Compound, System, Functional, Remark, Result
gaseous Fe(iPr-amd), "name: (N,N'-diisopropylacetamidinato)iron", G0W0@ωB97X-D3(BJ)//ωB97X-D3(BJ), not checked against measurements; a ground state's spin is unsure, "ionization energy of occupied level 7, counted from the highest, degenerate levels grouped 10.7 eV; ionization energy of occupied level 8, counted from the highest, degenerate levels grouped 11.1 eV; ionization energy of occupied level 9, counted from the highest, degenerate levels grouped 11.3 eV; ionization energy of occupied level 10, counted from the highest, degenerate levels grouped 11.7 eV; ionization energy of occupied level 11, counted from the highest, degenerate levels grouped 12.1 eV; ionization energy of occupied level 12, counted from the highest, degenerate levels grouped 12.5 eV"
gaseous FeCl, name: iron monochloride, G0W0@ωB97X-D3(BJ)//ωB97X-D3(BJ), not checked against measurements; a ground state's spin is unsure, "ionization energy of occupied level 7, counted from the highest, degenerate levels grouped 13.4 eV; ionization energy of occupied level 8, counted from the highest, degenerate levels grouped 14.4 eV; ionization energy of occupied level 9, counted from the highest, degenerate levels grouped 15.1 eV; ionization energy of occupied level 10, counted from the highest, degenerate levels grouped 15.4 eV; ionization energy of occupied level 11, counted from the highest, degenerate levels grouped 24.0 eV"
gaseous MoS, name: molybdenum monosulfide, G0W0@ωB97X-D3(BJ)//ωB97X-D3(BJ), not checked against measurements, "ionization energy of occupied level 7, counted from the highest, degenerate levels grouped 10.3 eV; ionization energy of occupied level 8, counted from the highest, degenerate levels grouped 10.5 eV; ionization energy of occupied level 9, counted from the highest, degenerate levels grouped 10.8 eV; ionization energy of occupied level 10, counted from the highest, degenerate levels grouped 19.6 eV"
gaseous Ti(OEt)4, name: tetraethoxotitanium, G0W0@ωB97X-D3(BJ)//ωB97X-D3(BJ), not checked against measurements, "ionization energy of occupied level 7, counted from the highest, degenerate levels grouped 14.3 eV; ionization energy of occupied level 8, counted from the highest, degenerate levels grouped 15.5 eV; ionization energy of occupied level 9, counted from the highest, degenerate levels grouped 15.9 eV; ionization energy of occupied level 10, counted from the highest, degenerate levels grouped 16.0 eV; ionization energy of occupied level 11, counted from the highest, degenerate levels grouped 20.1 eV; ionization energy of occupied level 12, counted from the highest, degenerate levels grouped 23.7 eV"